Simulation summary

When the cesium tantalum sulfide CsTaS3 in #36 is calculated with DD-r2SCANH with spin-orbit coupling, the E_g^dir − E_g (DD-r2SCANH) is 0.00 eV.
We ran HSE06 hybrid DFT on ZnCu2SiTe4 in #82 and found that its volume is 27 Å³/atom.
When Mg4Ta5C8 in Immm is calculated with r2SCAN meta-GGA (remark: the magnetic order is undecided), the max. atomic moment is 0.03 μ_B, the magnetisation μ_0M is 0.04 T and the abs(P(E_F)) is 21 %.
We ran r2SCAN meta-GGA on the (10-11) face of nickel cobalt tin telluride NiCo3Sn6Te6 in #148 and found that its surface energy per unit area is 0.7 J/m2.
When Sc4ZrNb5InC8 in P2/m is calculated with r2SCAN meta-GGA, the theoretical density is 5.77 g cm⁻³, the formation energy ΔE_cp relative to the most competing phases is 91 meV per atom, the cohesive energy per atom is 6.85 eV per atom and the DOS at the Fermi level is 0.47 per eV per atom.
When Ga3ScBi4Ba8O24 in #139 is calculated with r2SCAN meta-GGA, the volume is 14 Å³/atom.
We ran r2SCAN meta-GGA on Ta7Ba2O9S in #99 and found that its elongation of the Wulff shape is 1, its ECS flatness is 4.82, its area fraction of the dominant facet family in the Wulff shape is 71 %, its mean surface energy of the equilibrium morphology is 0.62 J/m2, its E_form (5 nm NP) is -2.350 eV per atom and its ECS sphericity is 0.61.
We ran HSE06 hybrid DFT on the radium tin oxide RaSn2O5 in #2 and found that its volume is 17 Å³/atom.
We ran r2SCAN+U on B-type Nd2O3 in #12 (remark: 4f moments left out) and found that its magnetic moment per atom is 0.0 μB per atom.
When a (0001)-oriented GeNb2MoS6 surface in #182 (against: TiO2) is calculated with r2SCAN meta-GGA, the ionization potential (semilocal DFT) is 4.47 eV and the semilocal EA is 3.84 eV.
We ran HSE06+D3 on CrIn2SnAs4 in I-42m and found that its calculated E_g is 0.1 eV.
We ran GGA-PBEsol on HfCd in Cmcm and found that its shear modulus G is 30 GPa and its Young's modulus (Y) is 83 GPa.
We ran r2SCAN+rVV10 on the (11-20) surface of Ba5Bi3 in P63/mcm and found that its surface energy per unit area is 0.6 J/m2.
We ran r2SCAN meta-GGA on the Pt-Ag-Sn compound Pt3AgSn6 in #139 and found that its magnetic moment per atom is 0.0 μB per atom.
When the Mn-Pd-Cd compound MnPd5Cd2 in #12 is calculated with r2SCAN meta-GGA, the theoretical density is 10.59 g cm⁻³, the formation energy ΔE_cp relative to the most competing phases is 21 meV per atom, the cohesive energy per atom is 3.64 eV per atom and the DOS at the Fermi level is 0.32 per eV per atom.
When the (01-1) face of osmium zinc aluminum silicide Os4ZnAl6Si in #1 is calculated with r2SCAN meta-GGA (remark: may be polar), the surface energy per unit area is 2.1 J/m2.
When the (021) face of scandium nickel boride Sc3Ni7B2 in #65 (no spin) is calculated with r2SCAN meta-GGA, the vacuum work function is 3.9 eV.
We ran r2SCAN+rVV10 on In12Sn5Te12 in I-43m and found that its enthalpy of formation is -0.3 eV per atom.
When the (111) surface of LaOsIrB2 in Fdd2 is calculated with r2SCAN meta-GGA, the surface energy per unit area is 1.6 J/m2.
When the (11-20) surface of Be3B2O3N2 in R3m is calculated with r2SCAN meta-GGA, the ionization energy is 5.2 eV.
When the sodium strontium phosphide NaSrP in #189 is calculated with r2SCAN meta-GGA, the theoretical density is 3.09 g cm⁻³, the formation energy ΔE_cp relative to the most competing phases is -81 meV per atom and the cohesive energy per atom is 3.07 eV per atom.
We ran r2SCAN meta-GGA on the bismuth tin oxide Bi2Sn2O7 in #92 and found that its volume is 14 Å³/atom.
We ran r2SCAN meta-GGA on the (100) surface of Zr8N5 in P-4m2 and found that its surface energy per unit area is 1.7 J/m2.
We ran r2SCAN meta-GGA on W8Sr16O39S in #1 and found that its magnetic moment per atom is 0.0 μB per atom.